Ba2CuZn [R3m], at 3 GPa / DFT-r2SCAN / wavenumber of the lowest-lying optical phonon at the Brillouin zone centre (negative if imaginary): 47.58 cm⁻¹
trigonal NaInSnF6 [P312, trigonal], (0001)-plane biaxial strain: +1%, cell clamped out of plane / DFT-PBEsol / wavenumber of the lowest-lying optical phonon at the Brillouin zone centre (negative if imaginary): 51.43 cm⁻¹